DFT (PBE) run on Ag₄Al₃GaSe₄Te₄ (space group C2) (remark: doubtful: it includes the strain energy of another functional's geometry) finished: energy relative to the composition-weighted average of AgAlSeTe and AgGaSeTe in their I212121 forms = 0.537 meV atom⁻¹
DFT-LDA run on Ag₄AlGa₃Se₄Te₄ (space group C2) (remark: doubtful: it includes the strain energy of another functional's geometry) finished: energy relative to the composition-weighted average of AgAlSeTe and AgGaSeTe in their I212121 forms = 0.478 meV atom⁻¹
DFT (PBE) run on Ag2AlGaSe2Te2 (space group C2) (remark: doubtful: it includes the strain energy of another functional's geometry) finished: energy relative to the composition-weighted average of AgAlSeTe and AgGaSeTe in their I212121 forms = 0.949 meV atom⁻¹